Calculated properties

[GGA-PBEsol] triclinic Br₅K₃NNa₃O₂ (P1), compare: mixture: PBEsol equilibrium volume = 26.16 Å3/atom, PBEsol formation enthalpy ΔHf at 0 K = -1.439 eV atom⁻¹
[r²SCAN] La2O2(CN2) (P-3m1), temperature: 300: off-diagonal fraction κOD/κL at 300 K (BTE, r2SCAN) = 4 %, four-phonon (4ph) share of scattering among the phonons responsible for heat transport at 300 K from the Peierls–Boltzmann equation in r2SCAN = 17 %
[r2SCAN+rVV10] tetragonal B₄Nd (P4/mbm): density = 5.79 g/cm^3, energy relative to the most stable decomposition products = -79 meV per atom, density of states at the Fermi level = 0.09 per eV per atom [measured: density 5.83 g/cm³ (tetragonal, theoretical density from lattice)]
[r²SCAN] tetragonal Ga₄O₁₂P₂Zn (I4̄): calculated direct gap Eg^dir = 3.79 eV
[r²SCAN] tetragonal BBeLaO₄ (I4̄): net magnetic moment μ = 0.00 μ_B/atom
[r2SCAN+rVV10] orthorhombic C₂PdRb₂ (Pbcn): formation energy per atom = -0.01 eV atom⁻¹
[r²SCAN] cubic BIr₃Zr (Pm3̄m): spin polarization of the current (negative for minority spin) = 0.0 %, lowest intraband plasma frequency over all polarization directions = 0.91 eV, largest principal value of the plasma frequency tensor = 0.91 eV, ρλ product = 212.9 10⁻¹⁶ Ω m², (ρλ)_min (best transport axis) = 212.9 10⁻¹⁶ Ω m², highest ρλ among the transport axes = 212.9 10⁻¹⁶ Ω m²
[DD-r2SCANH with spin-orbit coupling] tetragonal InO₁₀Sn₂Ta₃ (P4/mmm): energy by which the lowest direct gap exceeds the band gap with the DD-r2SCANH functional = 1.01 eV